Simulation summary

Task: estimate the r2SCAN result for an O atom (neighbours Ga at 1.83 Å (which has 4 O), Zn at 1.88 Å (2 O), In at 2.14 Å (5 O); 2.95 Å from the defect) at an O vacancy holding one H (charge 0; as H on metal; the missing O was bonded to 2 In, 1 Ga and 1 Zn; nearest metals Zn at 1.7 Å, Ga at 1.9 Å, In at 2.3 Å, In at 2.6 Å and In at 3.9 Å) in low-density a-InGaZnO₄ model with ρ = 5.24 g·cm⁻³ (remark: a learned potential made the glass; this form is never the stable one in HSE06).
Answer: integrated s spin density within the atom's PAW sphere 0.001 electrons and n_p↑ − n_p↓ within the atomic PAW sphere 0.030 electrons

Task: estimate the r2SCAN result for a Ga atom (neighbours O at 1.84, 1.87, 1.92, 1.97 and 2.06 Å; nearest metal Ga at 2.76 Å; 4.27 Å from the defect) at interstitial H (charge 0; as unbonded H; nearest metals Zn at 2.4 Å, Ga at 2.6 Å, Ga at 2.7 Å, Ga at 2.7 Å and Ga at 2.8 Å) in amorphous gallium-zinc oxide (5:1 Ga:Zn) (remark: a learned potential made the glass; this form is never the stable one in HSE06).
Answer: integrated s spin density within the atom's PAW sphere 0.001 electrons, n_p↑ − n_p↓ within the atomic PAW sphere 0.002 electrons and spin-up minus spin-down d occupation in the atom's PAW sphere 0.001 electrons

Task: estimate the HSE06 on r²SCAN geometries result for an H atom (neighbours Zn at 1.59 Å (which has 3 O), Zn at 1.88 Å (4 O); nearest O at 2.56 and 2.62 Å) at an O vacancy holding one H (charge 0; as H on metal; the missing O was bonded to 4 Zn; nearest metals Zn at 1.9 Å, Zn at 1.9 Å, Zn at 2.2 Å, Zn at 2.7 Å and Zn at 2.9 Å) in amorphous gallium-zinc oxide (1:5 Ga:Zn) (remark: a learned potential made the glass; it may ionize in a larger cell; this form is never the stable one in HSE06).
Answer: integrated s spin density within the atom's PAW sphere 0.013 electrons

Task: estimate the HSE06 on r²SCAN geometries result for a Zn atom (neighbours O at 1.97, 2.07 and 2.08 Å; nearest metal Ga at 2.85 Å; 3.69 Å from the defect) with the most spin in its sphere at an O vacancy holding one H (charge 0; as H on metal; the missing O was bonded to 1 Ga and 3 Zn; nearest metals Ga at 1.7 Å, Zn at 2.0 Å, Zn at 2.8 Å, Zn at 3.1 Å and Ga at 3.5 Å) in amorphous Ga-Zn oxide (Ga:Zn = 1:2) (remark: a learned potential made the glass; the structure isn't a minimum in HSE06; it may ionize in a larger cell; this form is never the stable one in HSE06).
Answer: integrated s spin density within the atom's PAW sphere 0.158 electrons, n_p↑ − n_p↓ within the atomic PAW sphere 0.058 electrons and spin-up minus spin-down d occupation in the atom's PAW sphere -0.008 electrons